* Cu$_{2}$LaO$_{4}$Y (P-3m1), point defect N$_{\mathrm{O}}$ (site 2 of 2), 1 in 16: r²SCAN total spin magnetic moment of the cell 1 Bohr magnetons, largest local spin magnetic moment μ$_{spin}$ 0.343 Bohr magnetons
* Ba$_{2}$CrNbO$_{6}$ (Fm-3m), point defect V$_{\mathrm{Ba}}^{0}$, 40-atom cell: TM (remark: not the ground state) total spin magnetic moment of the cell 9.999 Bohr magnetons, largest local spin magnetic moment μ$_{spin}$ 2.354 Bohr magnetons
* AlIn$_{7}$P$_{2}$Sb$_{6}$ (Pm), point defect Ti$_{\mathrm{In}}$ (site 3 of 7), 1 in 14: GGA-PBEsol total spin magnetic moment of the cell 0.926 Bohr magnetons, largest local spin magnetic moment μ$_{spin}$ 0.688 Bohr magnetons
* Sc4C3 (I-43d), Br substituting for C, 1 in 12: rev-vdW-DF2 (remark: doubtful: a missing or small moment may come from starting with too little spin, or none) total spin magnetic moment of the cell 0.001 Bohr magnetons, largest local spin magnetic moment μ$_{spin}$ 0.000 Bohr magnetons
* Na5NpO6 (C2/m), neutral Na vacancy (site 2 of 3), 36-atom cell: HLE17 total spin magnetic moment of the cell 1 Bohr magnetons, largest local spin magnetic moment μ$_{spin}$ 0.156 Bohr magnetons
* Cu$_{3}$NbS$_{2}$Te$_{2}$ (Cmm2), point defect V$_{\mathrm{Nb}}^{0}$, 32-atom cell: GGA-PBEsol (remark: doubtful: the moment doesn't fit the electron count, so bands are partly filled on this k-mesh) total spin magnetic moment of the cell 1.109 Bohr magnetons, largest local spin magnetic moment μ$_{spin}$ 0.127 Bohr magnetons
* NbO$_{7}$Y$_{3}$ (C222$_{1}$), point defect V$_{\mathrm{Nb}}^{0}$, 44-atom cell: r2SCAN+D3(BJ)-ATM total spin magnetic moment of the cell 5 Bohr magnetons, largest local spin magnetic moment μ$_{spin}$ 0.944 Bohr magnetons
* HgB4O7 (Pmn21), neutral B vacancy (site 2 of 2), 48-atom cell: r2SCAN+rVV10 total spin magnetic moment of the cell 3 Bohr magnetons, largest local spin magnetic moment μ$_{spin}$ 0.575 Bohr magnetons
* FeLiO$_{3}$ (R-3), point defect Co$_{\mathrm{Fe}}$, 1 in 8: GGA-PBEsol total spin magnetic moment of the cell 1 Bohr magnetons, largest local spin magnetic moment μ$_{spin}$ 2.096 Bohr magnetons
* CrLiO$_{4}$Rb (P31c), point defect F$_{\mathrm{O}}$ (5-fold site), 12.5% F: r2SCAN+rVV10 total spin magnetic moment of the cell 1 Bohr magnetons, largest local spin magnetic moment μ$_{spin}$ 0.839 Bohr magnetons
* AsBO$_{5}$Pb (P3$_{1}$), point defect B$_{\mathrm{i}}^{0}$, 24-atom cell: r²SCAN total spin magnetic moment of the cell 1 Bohr magnetons, largest local spin magnetic moment μ$_{spin}$ 0.282 Bohr magnetons
* B-type O$_{3}$Y$_{2}$, point defect Gd$_{\mathrm{Y}}$ (site 2 of 3), 1 in 18: GGA-PBEsol total spin magnetic moment of the cell 7 Bohr magnetons, largest local spin magnetic moment μ$_{spin}$ 6.839 Bohr magnetons